Calculated properties

1. triclinic Au<sub>5</sub>Ni<sub>13</sub>Li<sub>2</sub> (P1), close pair: PBEsol minimum Li–Li separation 2.627 Å
2. monoclinic Ga<sub>7</sub>LiNb<sub>10</sub> (Cm), close pair: r2SCAN minimum Li–Li separation 3.202 Å